First-principles data

tetragonal ordered Hg0.2Cd0.8Te [I-4], (120) surface
functional: r²SCAN+rVV10
E_vac − E_VBM: 5.41 eV

half-Heusler titanium cobalt antimonide, (110) surface, non-spin-polarized
functional: r2SCAN
E_vac − E_VBM: 4.42 eV

LaTaO4 [P4/nbm], (100) surface
functional: r2SCAN
E_vac − E_VBM: 7.13 eV

K3V3O8 [P-3m1], (0001) surface
functional: r²SCAN+U+rVV10
E_vac − E_VBM: 4.57 eV

tetragonal silver cadmium aluminum sulfide AgCd2AlS4 [I-42m], (101) surface
functional: r2SCAN
E_vac − E_VBM: 6.02 eV

Rb2Mo3O10 [C2/c], (110) surface
functional: r2SCAN
E_vac − E_VBM: 7.14 eV

monoclinic AgCuCdSiS4 [Pc], (010) surface
functional: r2SCAN
E_vac − E_VBM: 5.52 eV

tetragonal cesium calcium fluoride Cs3Ca2F7 [I4/mmm], (001) surface
functional: r²SCAN+rVV10
E_vac − E_VBM: 6.42 eV

orthorhombic cadmium beryllium oxide Cd2BeO3 [Cmc21], (310) surface
functional: r2SCAN
E_vac − E_VBM: 5.59 eV

monoclinic HfSe2Br2 [C2/m], (001) surface
functional: r²SCAN+rVV10
E_vac − E_VBM: 5.98 eV

Sc3RhO6 [R-3], (21-34) surface
functional: r2SCAN
E_vac − E_VBM: 4.45 eV

trigonal strontium lead oxide Sr9Pb3O2 [P-3m1], (01-12) surface
functional: r2SCAN
E_vac − E_VBM: 2.00 eV

trigonal cerium oxyselenide [P-3m1], (01-11) surface
functional: r2SCAN
E_vac − E_VBM: 2.95 eV

YAlGeO5 [Pbam], (201) surface
functional: r2SCAN
E_vac − E_VBM: 6.97 eV

cubic RhSbTe [P213], (100) surface
functional: r²SCAN+rVV10
E_vac − E_VBM: 4.92 eV

Li3Ba2TaN4 [C2/c], (10-1) surface
functional: r2SCAN
E_vac − E_VBM: 2.06 eV